First-principles data

Rh₅W₃ in Amm2, at 1.5 GPa
functional: DFT-r2SCAN
remark: without LO-TO splitting
highest-frequency Γ mode without LO–TO splitting: 249 1/cm

GaRb₃H₆ in Fm3̄m
functional: DFT-r2SCAN
remark: without LO-TO splitting
highest-frequency Γ mode without LO–TO splitting: 1549 1/cm

KBrCl₂ in R3̄m, +4.5% shear strain between [1-100] and [0001]
functional: DFT-PBEsol
remark: without LO-TO splitting
highest-frequency Γ mode without LO–TO splitting: 273 1/cm

Hf3N4 in Pnma
functional: DFT-r2SCAN
remark: without LO-TO splitting
highest-frequency Γ mode without LO–TO splitting: 796 1/cm

Zn₂Hg₂Se₃Te in Pm
functional: Stillinger-Weber (force field)
remark: without LO-TO splitting
highest-frequency Γ mode without LO–TO splitting: 304 1/cm

ReRh2 in Cmcm, +2% biaxial strain in the (010) plane
functional: DFT-r2SCAN
remark: without LO-TO splitting
highest-frequency Γ mode without LO–TO splitting: 241 1/cm

TaPd6Al in P4/mmm
functional: EAM (force field)
remark: without LO-TO splitting
highest-frequency Γ mode without LO–TO splitting: 264 1/cm

Al₂KF₇ in Cmmm
functional: DFT-r2SCAN
remark: without LO-TO splitting
highest-frequency Γ mode without LO–TO splitting: 637 1/cm